## InPt2Mg4Si in P-6m2, no. 187
DFT (r2SCAN) results
interband ε2 (3 eV): 10
interband ε2 (5 eV): 6.9

## MoCa3O6 in C2/m, no. 12
DFT (r2SCAN) results
shear modulus: 54.6 GPa
Young's modulus: 143 GPa
Poisson ratio: 0.31
density: 3.98 g/cm³
hydrostatic bulk modulus: 126 GPa
universal anisotropy index: 1.7

## MgB in Fmmm, no. 69
DFT (r2SCAN) results
plasma frequency: 5.40 eV
rms Fermi velocity: 8.17 ×10⁵ m/s
resistivity times mean free path: 15.2 ×10⁻¹⁶ Ω m²
lowest plasma frequency: 4.46 eV
highest plasma frequency: 6.30 eV
resistivity times mean free path along best axis: 11.9 ×10⁻¹⁶ Ω m²

## CsLiLaCl5 in C2/c
r2SCAN+rVV10 shifted to the HSE06 gap results
refractive index at long wavelengths: 1.62
electronic permittivity: 2.63
refractive index at 589 nm: 1.64
birefringence at long wavelengths: 0.029
birefringence at 589 nm: 0.031
Abbe number: 44

## MgZnS2 in Pmn21
hybrid DFT (HSE06) results
calculated least direct gap: 3.90 eV
calculated band gap with spin-orbit coupling: 3.89 eV

## InNbRh2 in P4/mmm, no. 123
DFT (r2SCAN) results
permittivity at 633 nm (ε1): -0.19
permittivity at 633 nm (ε2): 25

## Na2Se2 in P63/mmc
r2SCAN+rVV10 results
electron mass (in the ab plane): 0.43 m_e
electron mass (along c): 0.29 m_e

## MgCa2Cs3Cl9 in P-3m1, no. 164
r2SCAN+rVV10 results
volume: 28.9 Å³ per atom

## AgLi2Na3Cl6 in C2/m, no. 12
DFT (r2SCAN) results
formation energy: -1.83 eV per atom

## SnV2P4O14 in P1, no. 1
hybrid DFT (HSE06) results
sizes of the largest moments within atomic spheres (V): 1.54 μB

## Ti6RhIr5 in C2/m
DFT (r2SCAN) results
nearest neighbours (Ti–Ir): 2.64 Å
nearest neighbours (Ti–Rh): 2.68 Å

## Bi3RbO4Cl2 in Amm2, no. 38
r2SCAN shifted to the HSE06 gap with spin–orbit coupling results
onset of direct absorption at 1 per μm: 3.39 eV
calculated onset above band gap: 0.20 eV
onset of direct absorption at 10 per μm: 4.11 eV
direct absorption at 589 nm: 0.00 per μm
efficiency of an ideal solar cell 0.5 μm thick by direct absorption: 1.5 %

## In2ThSnTe4 in P2/m
r2SCAN+rVV10 results
electron mass (along b): 0.41 m_e
electron mass (along [101]): 2.2 m_e
electron mass (at 2° from [10−1]): 35 m_e

## LaAsO3 in P21/m, no. 11
DFT (r2SCAN) results
shear modulus: 47.5 GPa
Young's modulus: 124 GPa
Poisson ratio: 0.31
density: 6.13 g/cm³
hydrostatic bulk modulus: 106 GPa
universal anisotropy index: 1.2

## In2Mg4Ca in P42/mnm, no. 136
DFT (r2SCAN) results
electrons per atom (filled shells, In 5s): 1.6
band centre from the Fermi level (filled shells, In 5s): -5.75 eV
electrons per atom (filled shells, In 5p): 3.8
band centre from the Fermi level (filled shells, In 5p): -1.96 eV

## Rh4Sc5La in P4/mmm, no. 123
DFT (r2SCAN) results
volume: 19.2 Å³ per atom